Calculated properties

According to r²SCAN, Ca2PdAu in Fm-3m has a density of 7.06 g/cm³, an energy above competing phases of 37 meV/atom, a cohesive energy of 3.67 eV/atom and a states at Fermi level of 0.51 per eV per atom.
At the HSE (25% exact exchange in Si, 33% in Ge) defect energies with mass action level, gallium-doped germanium with a dopant concentration of 10^20.3 cm⁻³, grown at 900 °C under a hydrogen partial pressure of 10^−2 bar and subsequently annealed at 675 °C shows a log10 of the holes per cm³ of 20.30 and a log10 of the solubility per cm³ of 20.72.
At the r²SCAN level, the rubidium palladium germanide RbPd2Ge2 in I4/mmm shows a volume of 24.4 Å³ per atom.
According to r2SCAN+rVV10, WSe3Cl in P-1 has a net magnetic moment of 0.00 μB per atom.
At the band alignment (HSE06, as a correction to r2SCAN+rVV10) level, the (110) face of gallium iodide Ga2I3 in P21/c (against: Si) shows a barrier for electrons from silicon by HSE06 at the most stable face of 1.16 eV, a barrier for holes from silicon by HSE06 at the most stable face of 0.71 eV and a limiting barrier from silicon by HSE06 of 0.71 eV.
At the r²SCAN level, the (21-31) face of Ta6C2N in P-31m shows a surface energy of 3.14 J/m².
At the r2SCAN+D4 level, Pt2TeSeS2 in Pmc21 shows a net magnetic moment of 0.00 μB per atom.
At the GGA-PBE level, NbSiS in Immm shows a density of 5.12 g/cm³, an energy above competing phases of 187 meV/atom, a cohesive energy of 5.53 eV/atom and a states at Fermi level of 0.15 per eV per atom.
At the PBE-D3 level, H2O on MgO(001) at +1% strain shows a distance from the site of 2.22 Å and a shift of the vacuum level of 0.15 eV.
According to GGA-PBEsol, the La-Cu-Bi compound LaCuBi2 in P4/nmm has a net magnetic moment of 0.00 μB per atom.
According to r²SCAN, the Mo-Ir-Cu compound MoIrCu in P2/m has a density of 13.93 g/cm³, an energy above competing phases of 115 meV/atom, a cohesive energy of 5.66 eV/atom and a states at Fermi level of 0.53 per eV per atom.
According to r²SCAN, the Y-Ni-Sn compound YNi4Sn2 in P42/mnm has a formation energy of -0.27 eV per atom.